Computed values

crystal & symmetry & system & method & remark & result \\
\hline
cubic TaCo$_{2}$Al intermetallic & Fm-3m & Sb$_{\mathrm{Co}}$, site fraction 1/16 & DFT-PBEsol & - & density of states within about 0.4 eV of the Fermi level 0.664 states/eV per atom; spin polarisation near the Fermi level -23.84 %; net spin moment of the cell 13.26 μB; largest spin moment on one atom 0.965 μB \\
rhombohedral Ca$_{4}$AgAu$_{2}$Bi intermetallic & R-3m & - & DFT (LDA) & - & density of states within about 0.4 eV of the Fermi level 0.462 states/eV per atom \\
δ-Al$_{3}$Pd$_{2}$ & P-3m1 & W$_{\mathrm{Al}}$ (6-fold site), dopant: W, 5.56% & DFT-HSE06 & - & density of states within about 0.4 eV of the Fermi level 0.287 states/eV per atom \\
cubic TaPtCuZn intermetallic & F-43m & Ni$_{\mathrm{Pt}}$, site fraction 1/8 & DFT-PBEsol & - & density of states within about 0.4 eV of the Fermi level 0.400 states/eV per atom \\
tetragonal Pd$_{12}$Ag$_{3}$Cu intermetallic & P4/mmm & neutral Ag$_{\mathrm{Pd}}$ (site 5 of 5), simulation box of 32 atoms & DFT-r2SCAN & - & density of states within about 0.4 eV of the Fermi level 0.851 states/eV per atom \\
Hf2Cr3Mn & R-3m & Zr substituting for Hf, 1 in 8 & HISS & - & density of states within about 0.4 eV of the Fermi level 0.374 states/eV per atom \\
monoclinic Mg$_{9}$LaY$_{2}$ intermetallic & C2/m & - & DFT-r2SCAN & - & density of states within about 0.4 eV of the Fermi level 0.808 states/eV per atom \\
trigonal HfTiP (hafnium titanium phosphide) & P31m & Sc$_{\mathrm{Hf}}$, site fraction 1/9 & DFT-PBEsol & - & density of states within about 0.4 eV of the Fermi level 0.754 states/eV per atom \\
monoclinic Sr$_{2}$Pd$_{4}$BiSb (strontium palladium bismuth antimonide) & C2/c & - & vdW-DF-C09 & - & density of states within about 0.4 eV of the Fermi level 0.442 states/eV per atom \\
6R-tantalum disulphide & R3m & Pt$_{\mathrm{Ta}}$ (site 1 of 2), site fraction 1/8 & HSE06+D3(BJ) & - & density of states within about 0.4 eV of the Fermi level 0.362 states/eV per atom \\
monoclinic Hf$_{3}$TaNb$_{3}$C$_{7}$ (hafnium tantalum niobium carbide) & Cm & neutral v$_{\mathrm{C}}$ (site 5 of 7), simulation box of 42 atoms & DFT-r2SCAN & - & density of states within about 0.4 eV of the Fermi level 0.258 states/eV per atom \\
cubic NaBi$_{2}$ intermetallic & Fd-3m & K$_{\mathrm{Na}}$, dopant: K, 6.25% & DFT-r2SCAN & doubtful & density of states within about 0.4 eV of the Fermi level 0.279 states/eV per atom \\
TiNb2Ru6Al3 & C2/m & Ga substituting for Al (site 2 of 2), 1 in 6 & DFT-r2SCAN & - & density of states within about 0.4 eV of the Fermi level 0.465 states/eV per atom \\
tetragonal Cr$_{2}$InS$_{4}$ (chromium indium sulfide) & I4$_{1}$/amd & - & DFT-PBEsol & - & density of states within about 0.4 eV of the Fermi level 0.481 states/eV per atom; spin polarisation near the Fermi level -1.03 %; largest spin moment on one atom 2.773 μB \\
Cr8N & P42/mnm & - & DFT-PBEsol & - & density of states within about 0.4 eV of the Fermi level 0.979 states/eV per atom; shear modulus (Hill average) 120.8 GPa; Young's modulus (Hill average) 317.3 GPa; elastic constant C11 433.7 GPa; elastic constant C12 236.9 GPa; elastic constant C13 179.5 GPa \\
MnNi5P & P4/mmm & - & DFT (LDA) & - & density of states within about 0.4 eV of the Fermi level 0.625 states/eV per atom; spin polarisation near the Fermi level 38.28 %; largest spin moment on one atom 3.228 μB \\
rhombohedral ScRh$_{3}$Si$_{7}$ (scandium rhodium silicide) & R-3c & Ge$_{\mathrm{Si}}$ (8-fold site), site fraction 1/28 & DFT-r2SCAN & - & density of states within about 0.4 eV of the Fermi level 0.194 states/eV per atom \\
Ta2MoMn & P4/mmm & Nb substituting for Ta, 1 in 16 & N12 & - & density of states within about 0.4 eV of the Fermi level 0.661 states/eV per atom \\
LaTi2Rh2 & I4/mmm & neutral La-on-Ti antisite, 25-atom cell & r2SCAN+SOC & - & density of states within about 0.4 eV of the Fermi level 0.856 states/eV per atom \\
monoclinic TiWSiGe$_{3}$ & C2 & neutral v$_{\mathrm{W}}$, simulation box of 36 atoms & HISS & - & density of states within about 0.4 eV of the Fermi level 0.274 states/eV per atom \\
rhombohedral Hf$_{2}$ZrN$_{2}$ (hafnium zirconium nitride) & R3m & - & DFT-r2SCAN & - & density of states within about 0.4 eV of the Fermi level 0.569 states/eV per atom \\
triclinic GeSi$_{3}$C$_{3}$Sn & P1 & P$_{\mathrm{C}}$ (site 6 of 6), site fraction 1/12 & DFT (LDA) & - & density of states within about 0.4 eV of the Fermi level 0.166 states/eV per atom \\
tetragonal Pt$_{5}$AlSn intermetallic & P4/mmm & - & DFT-HSE06 & - & density of states within about 0.4 eV of the Fermi level 0.357 states/eV per atom \\
hexagonal Hf$_{4}$AuGaN$_{2}$ (hafnium gold gallium nitride) & P-6m2 & - & DFT-r2SCAN & - & density of states within about 0.4 eV of the Fermi level 0.338 states/eV per atom \\
MgYSc2O & P4/mmm & neutral Sc interstitial, 30-atom cell & HISS & - & density of states within about 0.4 eV of the Fermi level 0.552 states/eV per atom \\
orthorhombic CaMg$_{2}$Ir intermetallic & Cmcm & In$_{\mathrm{Mg}}$, site fraction 1/16 & DFT-HSE06 & - & density of states within about 0.4 eV of the Fermi level 0.358 states/eV per atom \\
trigonal MgYIn intermetallic & P31m & Cd$_{\mathrm{Mg}}$, site fraction 1/9 & DFT-r2SCAN & - & density of states within about 0.4 eV of the Fermi level 0.267 states/eV per atom \\
tetragonal BaPt$_{2}$Zn$_{2}$ intermetallic & I4/mmm & - & DFT-PBEsol & - & density of states within about 0.4 eV of the Fermi level 0.376 states/eV per atom \\
orthorhombic Pd$_{5}$PtGeSi$_{2}$ & Amm2 & - & optPBE-vdW & - & density of states within about 0.4 eV of the Fermi level 0.229 states/eV per atom \\
trigonal ZnC (zinc carbide) & P-3m1 & Si$_{\mathrm{C}}$, site fraction 1/18 & HSE06+D3(BJ) & - & density of states within about 0.4 eV of the Fermi level 0.146 states/eV per atom \\
orthorhombic Al$_{4}$NiPtAgIr & Amm2 & - & DFT-PBEsol & - & density of states within about 0.4 eV of the Fermi level 0.336 states/eV per atom; energy of mixing from IrPt2NiAl4 and IrAg2NiAl4 in the I4mm structure 8.594 meV/atom \\
monoclinic Ge$_{2}$Si$_{3}$C$_{3}$ & Pm & B$_{\mathrm{Ge}}$ (site 2 of 2), site fraction 1/8 & DFT-r2SCAN & - & density of states within about 0.4 eV of the Fermi level 0.090 states/eV per atom \\